Calculated properties

1. cubic indium monophosphide (F-43m), tin-for-indium substitution (Sn_In), charge +1: PBEsol Sn-P bond length (4 nearest P atoms) 2.54 Å, harmonic tin–phosphorus stretch constant for the 4 closest phosphorus atoms 5.8 eV/Å²
2. zinc-blende GaP (F-43m), Sn on Ga's site, charge +1: HSE06 Sn-P bond length (4 nearest P atoms) 2.49 Å, harmonic tin–phosphorus stretch constant for the 4 closest phosphorus atoms 8.0 eV/Å²